With r²SCAN, we obtain for NaNpO2(CO3) (space group Pmn21, No. 31) a total magnetic moment per atom of 0.25 Bohr magnetons per atom.

Calculations on Ag2GaSbSe4 (space group I-4) with r2SCAN+rVV10 yield an in-plane (ab) hole effective mass of 0.70 m_e and a hole effective mass along c of 0.92 m_e.

With r2SCAN+rVV10, we obtain for KLaSiSe4 (space group P21) an abs(C_Q) for La of 34.6 MHz, a highest NQR transition frequency for La of 7.10 MHz, an EFG tensor eigenvalue V_zz for Si of -0.91 ×10²¹ V/m² and a η_Q(Si) of 0.55.

With r2SCAN+U, we obtain for KMnCl3 (space group P4/mbm, No. 127) an average electron effective mass of 1.10 m_e.